Calculated properties

| Compound | Symmetry | System | Method | Remark | Result |
|---|---|---|---|---|---|
| Co3Cu2AgSb6 | R-3 | - | r2SCAN+rVV10 | - | density of states within about 0.4 eV of the Fermi level 0.577 states/eV per atom |
| iridium thallium bismuth oxide (IrTl2BiO8) | Cmmm | - | PBEsol | - | density of states within about 0.4 eV of the Fermi level 0.338 states/eV per atom; spin polarisation near the Fermi level 16.61 %; largest spin moment on one atom 0.598 μB |
| Hf2TaCo9 intermetallic | R-3m | - | LDA | - | density of states within about 0.4 eV of the Fermi level 1.417 states/eV per atom |
| vanadium(IV) oxide | Pa-3 | with the lattice vectors of SnO2 | SOGGA11 | - | density of states within about 0.4 eV of the Fermi level 0.774 states/eV per atom; spin polarisation near the Fermi level 99.68 %; largest spin moment on one atom 1.199 μB |
| NbSiC2 | P3m1 | - | TPSS | - | density of states within about 0.4 eV of the Fermi level 0.336 states/eV per atom |
| W6TaHfS12Se4 | Imm2 | under 1 GPa | r2SCAN+D3(BJ) | - | density of states within about 0.4 eV of the Fermi level 0.166 states/eV per atom |
| CdSnGe2As4 | P1 | - | PBEsol | - | density of states within about 0.4 eV of the Fermi level 0.226 states/eV per atom |
| CoNiSi | Pnma | at 10 GPa | vdW-DF-C09 | - | density of states within about 0.4 eV of the Fermi level 0.749 states/eV per atom |
| SnPbSi6C4Ge4 | Amm2 | - | rSCAN | - | density of states within about 0.4 eV of the Fermi level 0.228 states/eV per atom |
| Ta3As2 | P4/m | on the lattice of V3As2 | BEEF-vdW | - | density of states within about 0.4 eV of the Fermi level 0.422 states/eV per atom |
| TaMnIr2 | Pmmm | at 2 GPa | r2SCAN | not the ground state | density of states within about 0.4 eV of the Fermi level 0.588 states/eV per atom; spin polarisation near the Fermi level -1.47 %; largest spin moment on one atom 3.121 μB |
| ordered Si1.5Sn0.5C | P3m1 | (0001) in-plane biaxial strain of +1.5%, no out-of-plane cell relaxation | r2SCAN | - | density of states within about 0.4 eV of the Fermi level 0.098 states/eV per atom; energy relative to the unstrained cell 6.537 meV/atom; mean in-plane stress, positive in tension 4.374 GPa |
| Mn3FeCo2Ni6 intermetallic | Pmm2 | with the lattice vectors of Mn3FePt2Ni6 | HSE06 | - | density of states within about 0.4 eV of the Fermi level 0.334 states/eV per atom; spin polarisation near the Fermi level -33.71 %; largest spin moment on one atom 3.937 μB |
| TiCoSi | Pnma | at 2 GPa | LDA | - | density of states within about 0.4 eV of the Fermi level 0.759 states/eV per atom |
| Zn2SbTi3O8 | R-3m | +2% biaxial strain in the (10-10) plane, other dimensions held | GAM | - | density of states within about 0.4 eV of the Fermi level 0.413 states/eV per atom |
| ZrW3S6Te2 | Imm2 | -1% [001] uniaxial strain | r2SCAN+D3(BJ) | - | density of states within about 0.4 eV of the Fermi level 0.380 states/eV per atom; energy relative to the unstrained cell 1.167 meV/atom; uniaxial stress, positive in tension -1.725 GPa |
| W2Re2S5Te3 | P3m1 | -2% biaxial strain in the (0001) plane | WC | - | density of states within about 0.4 eV of the Fermi level 0.314 states/eV per atom |
| Hf4Ta4Ti7Mn | P-43m | - | HSE06 | - | density of states within about 0.4 eV of the Fermi level 1.030 states/eV per atom |
| Co3NiIn12 intermetallic | Amm2 | under 1.5 GPa | r2SCAN | - | density of states within about 0.4 eV of the Fermi level 0.417 states/eV per atom |
| titanium aluminum boride (TiAlB4) | P6/mmm | +3% (11-20) biaxial strain | MS2 | - | density of states within about 0.4 eV of the Fermi level 0.217 states/eV per atom |
| HfTaMn2 | Cmmm | - | r2SCAN | - | density of states within about 0.4 eV of the Fermi level 0.725 states/eV per atom; spin polarisation near the Fermi level -44.51 %; largest spin moment on one atom 0.493 μB |
| BaAgNiAl5 intermetallic | C2/m | +0.75% [010] uniaxial strain | r2SCAN | - | density of states within about 0.4 eV of the Fermi level 0.299 states/eV per atom; energy relative to the unstrained cell 0.360 meV/atom; uniaxial stress, positive in tension 0.816 GPa |
| vanadium molybdenum phosphide (VMoP2) | P-3m1 | - | PBEsol | - | density of states within about 0.4 eV of the Fermi level 0.508 states/eV per atom; highest zone-centre vibration of the computed cell 453.4 cm⁻¹; energy relative to the P63/mmc order 32.88 meV/atom |
| nickel copper indium antimonide (Ni5Cu4In2Sb) | P3m1 | - | PBEsol | - | density of states within about 0.4 eV of the Fermi level 0.650 states/eV per atom |
| NpNi2 intermetallic | R-3m | +0.5% [0001] uniaxial strain | r2SCAN | - | density of states within about 0.4 eV of the Fermi level 1.143 states/eV per atom; energy relative to the unstrained cell 0.204 meV/atom; uniaxial stress, positive in tension 0.913 GPa |
| MgCdSc3Ag intermetallic | I4/mmm | -1% (110) biaxial strain | r2SCAN | - | density of states within about 0.4 eV of the Fermi level 0.869 states/eV per atom; energy relative to the unstrained cell 1.420 meV/atom; mean in-plane stress, positive in tension -0.958 GPa |
| C10H12Cl2AgN4O2 | P-1 | under 3 GPa | LDA | doubtful: the average over energy may be far from the value at the Fermi level itself, and can even change the other way | density of states within about 0.4 eV of the Fermi level 0.087 states/eV per atom |
| Al2Ti4CN | P-31m | - | SCAN+rVV10 | - | density of states within about 0.4 eV of the Fermi level 0.405 states/eV per atom |
| ordered ZrNbTa2Si0.5Ge1.5 | I4mm | +0.8% [001] uniaxial strain | r2SCAN | - | density of states within about 0.4 eV of the Fermi level 0.398 states/eV per atom; energy relative to the unstrained cell 1.076 meV/atom; uniaxial stress, positive in tension 2.551 GPa |
| W3ZrS7Te | P3m1 | at 1 GPa | LDA | doubtful: the average over energy may be far from the value at the Fermi level itself, and can even change the other way | density of states within about 0.4 eV of the Fermi level 0.160 states/eV per atom |
| ordered FePd6Zn0.5Hg0.5 | I4/mmm | opposite spins on successive (101) layers | PBEsol | - | density of states within about 0.4 eV of the Fermi level 1.003 states/eV per atom; largest spin moment on one atom 3.252 μB; energy relative to the ferromagnetic start 149.6 meV per Fe atom |
| tungsten titanium tin selenide (WTiSn2Se8) | C2/m | - | HLE17 | doubtful: the average over energy may be far from the value at the Fermi level itself, and can even change the other way | density of states within about 0.4 eV of the Fermi level 0.509 states/eV per atom |